Cu(111) (bare) against a-Si<sub>3</sub>N<sub>4</sub> terminated by NH<sub>2</sub> at 4.3 per nm² and NH at 4.3 per nm², initial uptake of tetrakis(tert-butoxo)hafnium with no inhibitor, precursor at 10 Pa; transition-state theory on r²SCAN+rVV10 (no better than guessing on published processes) (remark: this method missed its lab check on sticking probabilities; first steps on ideal surfaces, not a film's selectivity; one patch of a glass that a learned potential made; the limits are for a further step that takes 1 s or no time; the slab has a lower form; this approach missed its lab check on selectivity); lower bound on log10(r<sub>uptake</sub> on Cu(111) / r<sub>uptake</sub> on Si<sub>3</sub>N<sub>4</sub>) at 350 °C: -1.1; log10(uptake rate on Cu(111) / uptake rate on Si<sub>3</sub>N<sub>4</sub>) at 350 °C, upper limit: 2.6